| formula | space group | system | theory | electron work function [eV] |
|---|---|---|---|---|
| Mg2Rh3Si | Cmmm, orthorhombic | (010) surface, t_film = 6.3 Å | r2SCAN+SOC | 4.5 |